MACE-MPA-0 (machine-learned potential) gives TiAgB (P3̄m1) a lowest ω_opt(Γ) (< 0 if imaginary) of 63.00 1/cm.
TASK predicts that Nb₇Si (I4/mmm) has a density of states N(E) averaged over approximately E_F ± 0.2 eV of 1.004 states/eV per atom.
PET-OMat-S (machine-learned potential) predicts that Co₃Ni (I4/mmm) has a volume per atom of 11 Å³ per atom.
vdW-DF-C09 predicts that Na₂La₂SbCl₅ (I4/mmm) (at 2 GPa) has a computed band gap E_g of 0.0 eV.
r2SCAN meta-GGA predicts that Ta7Ir (Pm-3) has a volume per atom of 18 Å³ per atom.
DFT (PBEsol) gives BaPbHfNbO₆ (P4/nmm) (remark: doubtful: the average over energy may be far from the value at the Fermi level itself, and can even change the other way) a density of states N(E) averaged over approximately E_F ± 0.4 eV of 0.323 states/eV per atom.
HSE06+D3 predicts that W₂MoSe₆ (P6̄m2) (at 2 GPa) has a computed band gap E_g of 1.4 eV.
rMS-RPBEl gives MgZnInAl₂ (I4mm) (remark: doubtful: it includes the strain energy of another functional's geometry) an enthalpy of formation of 0.0 eV atom⁻¹.